Simulation summary

Ge(111), with one Cl on each top Ge atom, etch step (*Ge)3GeCl + H(g) → (*Ge)2GeHCl + *Ge• (H• breaking the Ge-Ge back bond), 1.25 nm² cell
functional: r²SCAN+rVV10
remark: not checked against measurements
adsorption energy before reaction (negative if bound): -0.06 eV

gas-phase dissociative electron attachment e⁻ + BMe3(PH3) → BMe2(PH3)⁻ + CH3
functional: CCSD(T)//ωB97X-D3(BJ)
remark: not checked against measurements
thermochemical threshold energy at 0 K: 3.13 eV

bare WC(0001), ending in W, reaction [C6H5N]H* + Ru(EtCp)2 → [C6H5N]Ru(EtCp)* + EtCpH (Ru(EtCp)2 = bis(ethylcyclopentadienyl)ruthenium) at a full inhibitor layer of aniline (bound by aniline → C6H6N* + ½ H2; 3.4 per nm²), 0.88 nm² cell
functional: r²SCAN+rVV10
remark: not checked against measurements
transition-state energy (relative to the separated reactants): 1.25 eV
reaction energy (from the separated reactants to the adsorbed products): 0.56 eV
reaction energy (from the separated reactants to the separated products): 2.10 eV

alpha-quartz SiO2 (space group P3221), Sb on Si's site, in its lowest form at each charge
functional: r²SCAN
remark: not checked against measurements
relaxation volume (charge -1, Fermi level at the valence band top): 29.8 Å³
relaxation volume (charge -1, Fermi level at the conduction band bottom): 14.9 Å³
slope of the formation energy with tensile biaxial strain in the (001) plane (charge -1, Fermi level at the valence band top): -86 meV/%
slope of the formation energy with tensile strain under uniaxial stress along [100] (charge -1, Fermi level at the valence band top, minimum over orientations): -36 meV/%
slope of the formation energy with tensile strain under uniaxial stress along [100] (charge -1, Fermi level at the valence band top, maximum over orientations): -36 meV/%

displacement of 3 H2O from [Cu(H2O)6]²⁺(aq) by C4H2O4²⁻(aq) to form [Cu(C4H2O4)(H2O)3](aq), ligand, in any protonation state: maleate
functional: PBE0-D3(BJ)/SMD//B3LYP-D4 with no outer waters
remark: the same calculation in ωB97M-V/SMD missed its lab check; the method's mean absolute error on like measurements is 8.8 log units
log10 of the binding constant at 25 °C: 17.2

N2H4 adsorbed on TiN(100) exposing both N and Ti atoms
functional: rev-vdW-DF2
zero-point energy change on adsorption: 0.08 eV
net Bader charge on the adsorbate: 0.00 e
work function change on adsorption (one adsorbate per 1.07 nm²): -0.83 eV
highest harmonic wavenumber of the adsorbate: 3384 cm-1

2H-S2W (space group #194), C atom occupying a W lattice site
functional: DD-RSH-CAM
transition level above valence band (0/-1): 0.61 eV
transition level below conduction band (0/-1): 1.01 eV
transition level above valence band (-1/-2): 1.25 eV
transition level below conduction band (-1/-2): 0.37 eV

non-crystalline In–Ga–Zn oxide with [In]:[Ga]:[Zn] = 4:1:1, In atom (bonded to 6 O; 2.56 Å from the defect) at interstitial H (charge +1; as a hydroxyl; nearest metals In at 2.3 Å, In at 2.6 Å, Zn at 2.6 Å, In at 2.6 Å and In at 2.8 Å)
functional: LAK on r²SCAN geometries
remark: such values missed their lab check, which had only other elements; a learned potential made the glass
quadrupole coupling C_Q of ¹¹⁵In: -153 MHz